DFT results

| Crystal | Method | Remark | log10 of the forward rate constant in s⁻¹ at 200 °C, per site at unit coverages | log10 of the forward rate constant in s⁻¹ at 300 °C, per site at unit coverages | log10 of the forward rate constant in s⁻¹ at 400 °C, per site at unit coverages | Common logarithm of the rate constant of the back reaction in s⁻¹ per site, at 300 °C and unit coverages |
|---|---|---|---|---|---|---|
| the reaction Mo((CH3)3CN)2(N(CH3)2)N* + H* → Mo((CH3)3CN)2N* + HN(CH3)2* on Mo/N-terminated β-Mo2N(001) | harmonic transition-state theory on optB88-vdW//rev-vdW-DF2 | the same calculation in rev-vdW-DF2 missed its lab check on barriers; the program warned about an electronic state | -3.4 | -0.5 | 1.6 | 4.5 |